Computed values

MnGeSe4 (space group P2/m, no. 10), spin-unpolarized / rev-vdW-DF2 / density of states within about 0.4 eV of the Fermi energy: 0.937 states/eV per atom / energy relative to the FM-initialized state: 626.8 meV per Mn atom
Sc4SbS2 (space group Cmcm, no. 63), -4.5% equibiaxial strain in (001) / PET-OMAD-S (machine-learned potential) / E_strain: 35.29 meV per atom / ⟨σ∥⟩ (tension positive): -6.235 GPa
Co2NiPt3 (space group P3m1, no. 156) / MACE-MPA-0 (machine-learned potential) / VRH shear modulus G: 67.58 GPa / modulus of elasticity (Hill average): 184.2 GPa / elastic tensor component C11: 380.8 GPa / elastic tensor component C12: 185.8 GPa / elastic tensor component C13: 145.2 GPa / elastic tensor component C33: 316.5 GPa
NiSi2P3 (space group Imm2, no. 44), [001] axis strained uniaxially by -1.5% / PET-MAD-S 1.6 (machine-learned potential) / cell volume per atom: 17 Å³/atom
Mg3Hg2SeTe4 (space group R3m), +1% biaxial strain in the (0001) plane / DFT-r2SCAN / cell volume per atom: 33 Å³/atom
SnC (space group P3m1) / DSH / computed energy gap: 1.6 eV
NaN3 (space group C2/m) / DFT-r2SCAN / cell volume per atom: 14 Å³/atom
FePd6Cu (space group P4/mmm) / DFT-PBEsol / magnetic moment per atom: 0.5 Bohr magnetons per atom
TlPbGeO3F (space group P-6m2, no. 187), under an applied pressure of 15 GPa / DFT-HSE06 / computed Eg (direct): 3.443 eV
Ti4Co3IrBi4 (space group P-43m, no. 215) / DFT-PBEsol / median energy of optical excitations: 2.546 eV
LaRuZn4 (space group F-43m) / DFT-r2SCAN / density of states within about 0.2 eV of the Fermi energy: 0.577 states/eV per atom
Pt2Cu7 (space group P-31m, no. 162) / PBEsol+SOC / density of states within about 0.2 eV of the Fermi energy: 0.418 states/eV per atom